Simulation summary

We ran r2SCAN+U on MnFe2TcO6 (R3) and found that its energy of formation is -1.8 eV/atom.
We ran r2SCAN on MnRhIr (P4/mmm) and found that its energy of formation is -0.3 eV/atom.
We ran HSE06 on CaY2HfO6 (Cmm2) and found that its energy of formation is -3.3 eV/atom.
When K2CS3 (C2/c) is calculated with r2SCAN, the energy of formation is -0.6 eV/atom.
We ran r2SCAN on Si2B2O7 (C2) (without spin polarization) and found that its energy of formation is -2.8 eV/atom.
We ran r2SCAN on Sr2ScNbO6 (Fm-3m) and found that its energy of formation is -3.4 eV/atom.
We ran r2SCAN+U on CuMn2F6 (P-1) and found that its energy of formation is -2.6 eV/atom.
We ran HSE06 on bridgmanite (MgSiO3) and found that its energy of formation is -2.7 eV/atom. When it is measured, the formation enthalpy is -1457 kJ/mol (Mg-perovskite, 298 K).
We ran r2SCAN+rVV10 on USb2O6 (Cmc21) and found that its energy of formation is -2.2 eV/atom.
When CsRbLu2O4 (P-6m2) is calculated with r2SCAN+rVV10, the energy of formation is -3.0 eV/atom.
We ran r2SCAN+U on CrMoCl6 (R3) and found that its energy of formation is -1.3 eV/atom.
We ran r2SCAN on Ti3SnB4 (Pmmm) (without spin polarization) and found that its energy of formation is -0.7 eV/atom.